{"formula": "non-crystalline In–Ga–Zn oxide with [In]:[Ga]:[Zn] = 3:1:2", "case": "In atom (bonded to 5 O; 2.85 Å from the defect) at interstitial H (charge +1; as a hydroxyl; nearest metals Zn at 2.3 Å, Zn at 2.3 Å, Zn at 2.5 Å, In at 2.6 Å and In at 2.7 Å)", "xc": "DFT (r2SCAN)", "remark": "not checked against measurements; a learned potential made the glass; without the cell's charged background, about 0.2 eV higher per unit of positive charge; with the core hole its sign may differ", "initial-state In 1s core-level binding energy shift relative to the In average in the defect-free film [eV]": 0.00, "initial-state In 1s core-level shift (CLS) from the same atom's binding energy in the pristine structure [eV]": 0.01}